Computed values

PBEsol on r2SCAN geometries run on Hf (hafnium) (P6₃/mmc, #194), Na in solid solution (remark: the same calculation in r2SCAN missed its lab check on differences between solutes) finished: equilibrium vacancy-mechanism diffusion activation energy Q, measured from its lowest-energy site = 3.19 eV